At the r²SCAN level, H diffusion along the Σ7 (21-30)[0001] symmetric tilt grain boundary in hcp Ru (remark: this method missed its lab check) shows an activation energy for migration of interstitial H along [0001] of 0.13 eV and an activation energy for migration of interstitial H along [4-510] of 0.96 eV.
At the r2SCAN on HSE06 geometries level, a substitutional Sb impurity at the Y site ($\mathrm{Sb_{Y}}$) in cubic Y$_{2}$O$_{3}$ (#206) (charge -3, spin 1/2, on the Y site with 6 O at a mean 2.28 Å, about C2 symmetry) (remark: this charge is never the stable one) shows a summed spin population Σρ(O) of 0.38 electrons, a summed spin population Σρ(Sb) of 0.50 electrons and a summed spin population Σρ(Y) of 0.12 electrons.
At the TASK level, an ordinary C–C bond in the vicinity of the interface of SiO$_{2}$ with the polar surfaces of 4H-SiC (model 4) (1.1 Å into the 4H-SiC from interface 1, the Si face, (0001), of 4H-SiC against SiO2) (remark: one site in one model; one charge is only metastable; the same calculation in HSE06 missed its lab check) shows a Fermi level above the 4H-SiC VBM at which charge states -1 and -2 have equal formation energy of 3.32 eV.
At the ωB97X-D3(BJ) level, gaseous LaCp2(SH) (name: bis(cyclopentadienyl)(sulfanyl)lanthanum) shows a Hirshfeld charge on La of 0.66 e, a least positive Hirshfeld charge on one cyclopentadienyl ligand of -0.17 e, a most positive Hirshfeld charge on one cyclopentadienyl ligand of -0.15 e and a sum of Hirshfeld atomic charges over the SH fragment of -0.34 e.
At the optB88-vdW//rev-vdW-DF2 level, surface reaction Si$_{3}$H$_{8}$* → SiH$_{3}$SiH$_{2}$* + SiH$_{3}$* over Si-terminated tetragonal WSi$_{2}$(112) pre-covered by 14.5 Si atoms per square nanometre (1.24 nm² cell) (remark: the same calculation in rev-vdW-DF2 missed its lab check on clean surfaces' barriers; an adsorbed state may be short-lived; the surface itself rearranges; the layer rearranges into a lower form than its reference; the search may have missed a lower arrangement of the layer) shows an E$_{a}$ of the reverse step, with the products adsorbed apart as the reference of 2.79 eV.
At the RPBE level, a substitutional Hf dopant ($\mathrm{Hf_{Nb}}$) in Nb (remark: the same calculation in PBEsol missed its lab check) shows a diagonal component of the isotropic elastic dipole tensor, P$_{11}$ = P$_{22}$ = P$_{33}$ (positive for lattice expansion) of 4.2 eV.
At the r2SCAN with HSE06 band edges level, C on Se's site in MgZn3Se4 (P-43m) (an ordered alloy, in the growth that favours it most, with chemical potentials relative to the elements of 0 eV for C and -1.7 eV for Se) (remark: not checked against measurements) shows a defect formation energy ΔH$_{D}$,q (q = +3, E$_{F}$ = E$_{V}$) of 3.82 eV, a defect formation energy ΔH$_{D}$,q (q = +2, E$_{F}$ = E$_{V}$) of 3.97 eV, a defect formation energy ΔH$_{D}$,q (q = +1, E$_{F}$ = E$_{V}$) of 4.09 eV, a defect formation energy ΔH$_{D}$,q (q = 0, E$_{F}$ = E$_{V}$) of 4.52 eV, a defect formation energy ΔH$_{D}$,q (q = -1, E$_{F}$ = E$_{V}$) of 5.21 eV and a defect formation energy ΔH$_{D}$,q (q = -2, E$_{F}$ = E$_{V}$) of 7.16 eV.
At the ωB97M-V/SMD//B3LYP-D4 level, the second saddle point on the aqueous HF$_{2}$⁻/NH$_{4}$⁺ cleavage path of the Si-N bond of Si(CH$_{2}$SiH$_{3}$)(OH)$_{2}$-NHSiH$_{3}$ (cluster model of SiCN), HF$_{2}$⁻ attacking (3 further explicit waters, etchant at 1 mol/L, its parts already together, associative path; at this point: Si-N breaks) shows a Wiberg bond order (WBO) of the silicon–nitrogen bond to the leaving group of 0.19, an IAO partial charge of the central Si of 1.83 e and an IAO atomic charge on the departing N atom of -0.98 e.
At the r2SCAN+rVV10 + transition-state theory with a kT/h prefactor level, three-coordinated Ge defect (2 × Ge, 1 × O neighbors) near the interface of Ge(001) with GeO$_{2}$ (0.9 Å into the Ge from interface 1, total charge 0, reaction: Ge-F + H2O → Ge-OH + HF) (remark: one path at one site in one model; not checked against measurements) shows a log10 of the ZPE-corrected forward rate constant in s⁻¹ at 125 °C of 3.8, a log10 of the ZPE-corrected forward rate constant in s⁻¹ at 400 °C of 7.8, a log10(k$_{reverse}$ [s⁻¹]) at 125 °C, incl. ZPE of 4.4 and a log10(k$_{reverse}$ [s⁻¹]) at 400 °C, incl. ZPE of 8.1.
According to CCSD(T)//ωB97X-D3(BJ), the formation of Mo(BCl$_{2}$O)Cl$_{4}$ from MoOCl$_{3}$ and BCl$_{3}$ via gas-phase addition (remark: not checked against measurements) has a Δ$_{r}$H(298 K) of -14.5 kJ mol⁻¹.
According to r2SCAN+rVV10//rev-vdW-DF2, surface-bound CH$_{3}$CH(CH$_{3}$)NCHCH$_{3}$ on aluminum-terminated NiAl(100) (remark: the same calculation in rev-vdW-DF2 missed its lab check on binding energies) has a harmonic free energy of adsorption at 10 Pa and 200 °C of -1.17 eV, a harmonic free energy of adsorption at 10 Pa and 300 °C of -0.87 eV and a harmonic free energy of adsorption at 10 Pa and 400 °C of -0.58 eV.
According to r2SCAN+rVV10, initially bare tetragonal SrTiO3(001), TiO2-ended, after replacing 0.8 O per nm² by 2 F each (1.21 nm² cell) has a mean net Bader charge of added F with 2 Sr and 2 Ti neighbors of -0.82 e, a F–Sr bond length averaged over added F with 2 Sr and 2 Ti neighbours of 2.589 Å and a mean Ti–F bond length for added F bonded to 2 Sr and 2 Ti of 2.140 Å.
According to CCSD(T)//ωB97X-D3(BJ), the gas-phase dissociative ionization e⁻ + BMe3(PMe3) → BMe3⁺ + PMe3 + 2 e⁻ (remark: not checked against measurements) has a thermochemical threshold at 0 K of 10.69 eV.
According to r2SCAN+rVV10, HBr/GaN(0001), H on 3/4 of the outermost Ga atoms (coverage 0.95 per nm², intact) (remark: the slab has an unscreened polarization field; at best metastable, as a reacted form is lower in r2SCAN+rVV10) has a surface deformation energy of 0.00 eV, a molecular deformation energy on adsorption of 0.00 eV, an adsorbate-surface interaction energy E$_{int}$ at the adsorbed geometry of -0.14 eV, a nonlocal dispersion contribution to the adsorption energy of -0.08 eV, a ZPE change on adsorption of 0.02 eV and a harmonic wavenumber of the highest-frequency adsorbate mode of 2445 cm⁻¹.
At the DD-r2SCAN level, a substitutional Mg impurity at the B site ($\mathrm{Mg_{B}}$) in hexagonal BN (net spin 1 μB at charge 0 and 0 μB at charge -1) (remark: it has rearranged away from the named sites; such values missed their lab check) shows a FWHM at 0 K of the luminescence from electron capture by a centre of charge 0 of 0.54 eV and a PL band width W(0 K) for hole capture by the -1 state of 0.47 eV.
At the HSE06 level, an adatom of Cl on the S face on free-standing monolayer MoSSe (Janus 2H) (remark: such values missed their lab check) shows a (+/0) defect level above the top of the valence band of 0.69 eV, a (+/0) defect level below the bottom of the conduction band of 1.41 eV, a (+1/0) charge transition level relative to the vacuum level of -5.37 eV, a (0/-) defect level above the top of the valence band of 1.55 eV, a (0/-) defect level below the bottom of the conduction band of 0.56 eV and a (0/-1) charge transition level relative to the vacuum level of -4.52 eV.
At the ωB97M-V//r2SCAN+rVV10 with a CCSD(T) cluster correction level, the ligand transfer F* + SiCl(CH3)3 → Cl* + SiF(CH3)3, which hands Cl to a top Si atom (originally bonded to 3 O and 1 F) on amorphous SiO2 with 4.1 F per nm² (1.45 nm² cell) (remark: r2SCAN+rVV10 missed its lab check on barriers; one patch of a glass that a learned potential made; the surface is metastable, as it has a lower form) shows an intrinsic activation energy (relative to the adsorbed reactant) of 1.96 eV, a TS energy relative to separated reactants of 1.53 eV, a backward barrier from the adsorbed product state of 1.57 eV and an overall activation energy with desorption included, taken as the largest climb from any state to a later one of 1.96 eV.
At the r2SCAN + harmonic transition-state theory level, Cl diffusing interstitially in Hf (#194) (in the fastest direction, within the (001) plane, under 1 bar of Cl2, as if the solution stayed dilute and no compound formed) (remark: not checked against measurements; beyond the dilute limit, so only a formal value) shows a log10 P (permeability in atoms/m/s, T = 100 °C) of -0.2, a log10 P (permeability in atoms/m/s, T = 400 °C) of 7.8 and a log10 P (permeability in atoms/m/s, T = 800 °C) of 11.7.
According to r²SCAN, Ga at an Mo site in a-Mo$_{2}$C (mean over sites) (remark: not checked against measurements; a learned potential made the glass; only 1 site gave a value; sites were chosen for an easy hop of the host's atom) has a barrier to jump into a neighbouring Mo vacancy of 0.73 eV and an E$_{a}$(vacancy hop) − E$_{a}$(Mo self-hop), from barrier difference minus vacancy binding of -0.18 eV.
According to HSE06 on r2SCAN geometries, an added Ge atom in a-La$_{2}$O$_{3}$ (charge +4, Fermi level at mid-gap, mean over cells' lowest sites) (remark: not checked against measurements; a learned potential made the glass; the glass settled further in some cells; this method may prefer other sites) has an insertion energy relative to an isolated Ge atom of -4.81 eV.
At the HSE06+rVV10 on r2SCAN+rVV10 geometries level, single V atom on unsupported 1H-phase MoSe$_{2}$ monolayer with one substitutional O at an upper-face Se site (remark: not checked against measurements; a trap on the path costs more to leave; assumes that the spin changes freely) shows a penetration barrier from above, relative to the landing site of 2.25 eV and an E$_{a}$ for penetration of the sheet from below, from the landing site of 1.71 eV.
According to HSE06, a Zn–Ga defect pair ($\mathrm{Zn_{Sn}}$–$\mathrm{Ga_{Sn}}$) in rutile SnO$_{2}$ (#136) (charge -2, spin 1/2, about Cs symmetry, nucleus: Sn with 6 O at 2.01 to 2.09 Å, 4.74 Å from the atom with the most spin) (remark: the isotropic part lacks core polarization) has a smallest-magnitude ¹¹⁹Sn A-tensor principal component of 17.8 MHz, an intermediate-magnitude principal value of the ¹¹⁹Sn hyperfine tensor of 17.8 MHz and a tin-119 hyperfine tensor eigenvalue with the largest absolute value of 19.1 MHz.
According to r²SCAN, a Zn atom (bonded to 4 O; 3.33 Å from the defect) at an O vacancy with one H 3.9 Å away (charge -1; as H on metal; the missing O was bonded to 1 Ga and 3 Zn; the metals nearest to the vacant site are Zn at 1.5 Å, Zn at 1.6 Å, Zn at 1.8 Å, Zn at 2.0 Å and Zn at 3.3 Å) in amorphous Ga-Zn oxide (Ga:Zn = 1:2) (remark: such values missed their lab check; a learned potential made the glass; metals trap two of the electrons, and in HSE06 such forms are almost never as stable as charge +1) has a C_Q (e²qQ/h) of ⁶⁷Zn of 12.3 MHz and an asymmetry parameter η of the electric field gradient tensor of 0.69.
According to r²SCAN, Li interstitial at the Lomer dislocation in Si (#227) (Burgers vector 1/2⟨110⟩, line along ⟨110⟩, glide plane (001), core structure: 5/7 ring, one defect per 15.4 Å of line) (remark: the crystal between the cell's cores is strongly sheared) has a Li nearest-neighbour distance at the dislocation core (q = +1) of 2.76 Å, a Löwdin charge on Li at the dislocation core in charge state +1 of 0.75 e, a lowest-energy site to core center distance (q = +1) of 1.2 Å and a percentage excess in Voronoi volume, in the pristine core, at its preferred site in charge state +1 of 9.2 %.
At the r2SCAN+rVV10 level, wurtzite AlN with Mg on 16.7% of the cation sites and Si on 16.7% of the cation sites ((0001) film at -2% biaxial strain, one quasi-random Al32Mg8Si8N48 cell, lowest unconstrained path found for polarization reversal in 48 formula units) (remark: not checked against measurements) shows an energy barrier for polarization reversal of 89.1 meV per formula unit.
According to r²SCAN, an O atom (neighbours Zn at 1.89 Å (which has 4 O), Zn at 1.93 Å (4 O), Zn at 2.09 Å (4 O), In at 2.11 Å (5 O)) in amorphous ternary oxide containing indium and zinc in a mole ratio of 1 to 3 (defect-free, quenched sample 6) (remark: not checked against measurements; a learned potential made the glass) has an O 1s BE shift (initial state only) vs. mean O BE of the defect-free film of -0.15 eV.
According to r2SCAN+rVV10, a bilayer of BiTeI (Te-Bi-I from the bottom) on BiTeI (I-Bi-Te from the bottom) in AcB AcB stacking (sites lettered from the bottom, anions in capitals) (remark: not checked against measurements) has a total energy minus that of the AcB CbA stacking of -16.88 meV per unit cell, a distance from the top atomic plane of the lower layer to the bottom atomic plane of the upper layer of 3.145 Å, a rigid-layer shear mode frequency of 14.1 cm⁻¹ and a rigid-layer compressional mode frequency of 20.1 cm⁻¹.
At the ωB97M(2) with measured sublimation enthalpies and rev-vdW-DF2's formation energy of the solid level, the reaction MoOCl4(g) + Si3H8(g) → MoSi2(s) + SiCl4(g) + 3 H2(g) + H2O(g) (remark: the same calculation in ωB97M-V missed its lab check) shows an enthalpy change of the reaction at 298 K of -5.68 eV.
At the HSE06 level, interstitial Si near the interface of HfO2/SiO2 on Si(001) (2.2 Å into the amorphous SiO2 from interface 2, the first interface of SiO2 with HfO2, bonded to 4 O at charge +2, bonded to 2 O at charge 0) (remark: one site in one model; one charge is only metastable; includes a wider rearrangement of the stack; the defect moves or rebonds away from this site; not converged with the cell's size; its depth differs with its charge; this method missed its lab check) shows a trap energy E$_{T}$ − E$_{V}$ for the +2/+1 transition, referenced to the Si valence band of 1.42 eV, a thermodynamic transition level (+2/+1), energy below the conduction band minimum of Si of -0.29 eV, a Fermi level above the amorphous SiO$_{2}$ VBM at which charge states +2 and +1 have equal formation energy of 5.08 eV, a (+2/+1) charge transition level below the CBM of amorphous SiO$_{2}$ of 2.39 eV, a Fermi level above the amorphous HfO$_{2}$ VBM at which charge states +2 and +1 have equal formation energy of 4.61 eV and a (+2/+1) charge transition level below the CBM of amorphous HfO$_{2}$ of 0.94 eV.
At the r2SCAN with a full core hole level, an O atom (of a hydroxyl; neighbours Zn at 2.10 Å (which has 5 O), In at 2.16 Å (6 O), In at 2.23 Å (5 O); H at 0.977 Å; 0.98 Å from the defect) at interstitial H (charge +1; as a hydroxyl; nearest metals Zn at 2.4 Å, Zn at 2.5 Å, Zn at 2.5 Å, In at 2.6 Å and In at 2.7 Å) in amorphous oxide with a metal composition of In:Ga:Zn = 5:1:3 (remark: such values missed their lab check; a learned potential made the glass; the structure isn't a minimum in HSE06; includes a lasting rearrangement of the glass) shows an E$_{onset}$(with defect) − E$_{onset}$(without defect) for the same atom's O K-edge absorption of 1.81 eV and an O K-edge XANES centroid shift (same atom, with defect minus without) of 0.86 eV.
According to HSE06, P substituting for Si, plus added H, near the SiO$_{2}$/Si(001) interface in structural model 3 (3.4 Å into the Si from interface 1) (remark: one site in one model) has a total spin magnetic moment (q = +1) of 1 μ_B and a largest atomic Hirshfeld spin population, on P, charge state +1 of 0.36 μ_B.
At the HSE06 level, interstitial Fe ($\mathrm{Fe_{i}}$) in ferroelectric NbLiO$_{3}$ (#161) (remark: a lower state may be missing; a less sure level; may be too deep; less sure for a partly filled d or f shell; the host's gap is unsure; the guest may have taken a host atom's site; this method missed its lab check) shows a (+/0) defect level above the top of the valence band of 4.72 eV and a (+/0) defect level below the bottom of the conduction band of 0.41 eV.